| Compound | Space group | Case | Functional | Result |
|---|---|---|---|---|
| tetragonal La2AuCu2 | P4/mbm, #127 | neutral copper vacancy (V_Cu), supercell size: 30 atoms | mBEEF | electronic density of states near the Fermi level (within about 0.4 eV) 0.772 states/eV per atom |
| tetragonal Rh4Zn3Sb | I4/mmm, #139 | cadmium-for-antimony substitution (Cd_Sb), 1 of 4 replaced | r²SCAN+rVV10 | electronic density of states near the Fermi level (within about 0.4 eV) 0.297 states/eV per atom |
| monoclinic Ag4Cu5 | C2/m, #12 | - | DFT-PBEsol | electronic density of states near the Fermi level (within about 0.4 eV) 0.288 states/eV per atom |
| hexagonal Ti6ZnBi | P-6m2, #187 | neutral titanium vacancy (V_Ti) (site 1 of 2), supercell size: 24 atoms | WC | electronic density of states near the Fermi level (within about 0.4 eV) 1.271 states/eV per atom |
| monoclinic Ag4PtCu3 | C2/m, #12 | - | DFT (r2SCAN) | electronic density of states near the Fermi level (within about 0.4 eV) 0.262 states/eV per atom; mixing enthalpy with respect to R-3m Pt5Cu3 and R-3m Ag5Cu3 -1.854 meV per atom |
| rhombohedral Ag4GeSb3Te8 | R-3m, #166 | neutral silver vacancy (V_Ag) (site 1 of 2), supercell size: 32 atoms | DFT (r2SCAN) | electronic density of states near the Fermi level (within about 0.4 eV) 0.316 states/eV per atom |
| La2Pt3IrSn4 | C222 | neutral Sn vacancy (site 1 of 3), 30-atom cell | r²SCAN+SOC | electronic density of states near the Fermi level (within about 0.4 eV) 0.592 states/eV per atom |
| tetragonal Ni5GeSi | P4/mmm, #123 | tin-for-germanium substitution (Sn_Ge), 1 of 4 replaced | HISS | electronic density of states near the Fermi level (within about 0.4 eV) 0.167 states/eV per atom |